* CrSi in P213: GGA-PBEsol magnetic moment 0.3 μ_B/atom
* monoclinic CrPSe4 in C2/m: HSE06 magnetic moment 0.5 μ_B/atom
* quaternary Heusler RuFeCoSi, (110)-oriented surface, d_slab = 6.0 Å: LDA magnetic moment 0.9 μ_B/atom
* cubic V4GaS8, (001)-oriented surface, d_slab = 4.8 Å: GGA-PBEsol magnetic moment 0.2 μ_B/atom
* rhombohedral As2FeAlO6 in R3m: LDA+U magnetic moment 0.5 μ_B/atom
* cubic Co in Fm-3m, (111)-oriented surface, d_slab = 8.0 Å: GGA-PBEsol magnetic moment 1.7 μ_B/atom
* hexagonal CsVF4 in P-62m: GGA-PBE magnetic moment 0.3 μ_B/atom
* rhombohedral CrSiTe3 in R-3, isolated sheet, 2 ML: HSEsol magnetic moment 0.6 μ_B/atom